Os2Nb4N3 in R3m / LDA / average volume per atom: 12 Å³/atom
Mg2HfTiO6 in Ibca / r2SCAN+U / mass density: 5.59 g/cm3 / energy above the lowest-energy combination of other phases: 47 meV atom⁻¹
Rb3Mg3H2Br7 in Cmcm / derived from HSE06, and from the study of self-trapping (r2SCAN+rVV10, with the carrier's self-interaction removed), with any spin-orbit correction / theoretical energy gap, corrected for any spin-orbit coupling, minus the depth of the self-trapped hole (STH) state measured from the VBM: 1.23 eV
Hf2N2Po in I4/mmm / HSE06 / theoretical band gap Eg: 0.0 eV
Li3SbTe3 in Pna21 / r²SCAN / shear modulus μ: 8 GPa / Young's modulus: 20 GPa
Li6Hf2TiN6 in P-31m / HSE06 / theoretical band gap Eg: 2.4 eV
Ti2MnCo in Fm-3m / r²SCAN / ΔHf: -0.3 eV/atom
W4(N2)(N3H)(N3)22 in P1 / HSE06+D3 (remark: the magnetic order is undecided) / net magnetic moment μ: 0.0 μB/atom
Mg2CdF6 in Pbcn, (110)-oriented surface / r2SCAN+rVV10 / specific surface energy: 0.9 J m-2
Fe3Co2B2 in Cmmm, (101)-oriented surface / r²SCAN / specific surface energy: 2.4 J m-2
rhombohedral Bi2Te3 in R-3m, (0001) surface / r²SCAN / valence band maximum below the vacuum level: 5.7 eV [measured: Bi2Te3 (R-3m): ionisation energy 5.3 eV (photoemission threshold)]
LaYbAsTe in P4/mmm / r2SCAN+rVV10 / ΔHf: -1.8 eV/atom